We ran PBEsol on Cu4TiTe2S2 (#42) and found that its bulk modulus is 74 GPa.

We ran HSEsol+SOC on Cs2GeP2 (#72) (biaxial ε_∥ = -1.2%, (100) plane) and found that its calculated band gap is 1.9 eV.

We ran r2SCAN on Sc3TiIn4 (#139) and found that its lowest optical phonon at the zone centre (negative if imaginary) is 79.07 cm⁻¹.

We ran r2SCAN on ScPd5S (#123) and found that its resistivity from phonons at 300 K (in the basal plane) is 66.69 μΩ cm, its resistivity from phonons at 300 K (along c) is 45.14 μΩ cm, its electron-phonon coupling constant λ is 0.398 and its electrons' mean free path at 300 K is 4.460 nm.

We ran LDA on CdIn2GeSb4 (#121) and found that its volume is 32 Å³ per atom.

We ran r2SCAN-L on LuAg2In (#225) and found that its energy of formation is -0.3 eV per atom.

We ran PBEsol on Cd2Zn3S2Te3 (R3m) (at 0.5 GPa) (remark: without LO-TO splitting) and found that its top optical phonon is 314 cm⁻¹.

When bct indium (uniaxial strain ∥ [001]: +2%) is calculated with r2SCAN, the resistivity times mean free path, ρλ (in the basal plane) is 7.661 10⁻¹⁶ Ω m² and the resistivity times mean free path, ρλ (along c) is 6.919 10⁻¹⁶ Ω m².

When ZrPtNi4 (#216) (at a pressure of 7.5 GPa) is calculated with HSE06, the density of states within about 0.2 eV of the Fermi level is 0.557 states/eV per atom.

When VPdNi2Ge2 (P4mm) is calculated with r2SCAN (remark: without LO-TO splitting), the top optical phonon is 291 cm⁻¹.

When SrRhCoAs2 (#119) is calculated with r2SCAN, the lattice constant a is 3.928 Å, the lattice constant c is 12.31 Å, the density is 6.983 g/cm³, the mean distance to the nearest neighbour is 2.563 Å and the mean distance from Sr to its 8 nearest neighbours is 3.267 Å.

When Y3Fe2Zn (#123) is calculated with PET-OMat-S (machine-learned potential), the volume is 20 Å³ per atom.

We ran optB88-vdW on BaRh2Mg3 (#191) (remark: doubtful: it includes the strain energy of another functional's geometry) and found that its energy of formation is -0.4 eV per atom.

We ran HSE06 on Sc2RuIr (P4/mmm) and found that its lowest optical phonon at the zone centre (negative if imaginary) is 139.5 cm⁻¹.

When NiLuZn (P-62m) is calculated with HSE06, the volume is 17 Å³ per atom.

We ran r2SCAN on Sr2Rh3Zn (#166) (using the La2Rh3Zn cell parameters) and found that its mean distance to the nearest neighbour is 2.715 Å and its mean distance from the Sr site to its 16 nearest neighbours is 3.236 Å.

We ran TM on BaInN (#129) and found that its calculated band gap is 0.0 eV.

When YPt3P (#99) (biaxial ε_∥ = -1%, (001) plane) is calculated with HSEsol, the density of states within about 0.2 eV of the Fermi level is 0.298 states/eV per atom, the energy relative to the unstrained cell is 3.809 meV/atom and the mean in-plane stress, positive in tension is -3.320 GPa.

We ran PBEsol+DMFT on MnZnSe2 (#166) (remark: not the ground state) and found that its largest lasting moment of a d shell in the paramagnet is 4.751 μB and its largest instantaneous moment of a d shell is 4.777 μB.

We ran PET-OMat-S (machine-learned potential) on Y3AgZn3Si2 (#189) and found that its shear modulus (Hill average) is 49.97 GPa, its Young's modulus (Hill average) is 124.5 GPa, its elastic constant C11 is 131.8 GPa, its elastic constant C12 is 38.86 GPa, its elastic constant C13 is 64.89 GPa and its elastic constant C33 is 139.6 GPa.

We ran PET-OMat-S (machine-learned potential) on Fe9Ge (#12) and found that its lowest optical phonon at the zone centre (negative if imaginary) is 128.9 cm⁻¹.

When K4SeSO6 (#156) is calculated with r2SCAN+D3(BJ), the volume is 18 Å³ per atom.

We ran PET-MAD-S 1.6+D3(BJ) (machine-learned potential) on BiSAt (#11) (remark: doubtful: it relaxed to a cell whose proportions differ from the given one's by over 8%) and found that its shear modulus (Hill average) is 5.59 GPa, its Young's modulus (Hill average) is 14.93 GPa, its Poisson's ratio (Hill average) is 0.335, its longitudinal speed of sound in a polycrystal is 1.787 km/s, its transverse speed of sound in a polycrystal is 0.890 km/s and its elastic Debye temperature is 90.56 K.

We ran MACE-MPA-0 (machine-learned potential) on Nb5Cu (#123) and found that its energy of formation is 0.0 eV per atom.